DFT results

Within r2SCAN, Cu substituting for W at the (103)[010] symmetric tilt grain boundary in C11b WSi2 (substituting for W 2.0 Å from the boundary plane, one solute atom per 1.00 nm²) (remark: not checked against measurements) is found to have a segregation energy from a substitutional site in bulk WSi2 (negative if bound) of -0.88 eV.